Calculated properties

aqueous-phase reaction HF + Si(CH3)3(OSi(OH)3) → Si(OH)(CH3)3 + SiF(OH)3, undissociated molecules at 1 mol/L in pure water, no explicit solvent
functional: ωB97M-V/C-PCM//B3LYP-D4
remark: checked against only a few measurements
ΔG of reaction (25 °C): -26.0 kJ mol⁻¹

the aqueous reaction NH2OH + Ge(OH)(GeH3)3 → Ge(OH)(GeH3)2(ONH2) + GeH4, undissociated molecules at 1 mol/L in pure water, no explicit solvent
functional: LC-ωPBE-D3(BJ)/SMD//B3LYP-D4
remark: checked against only a few measurements
ΔG of reaction (25 °C): 0.4 kJ mol⁻¹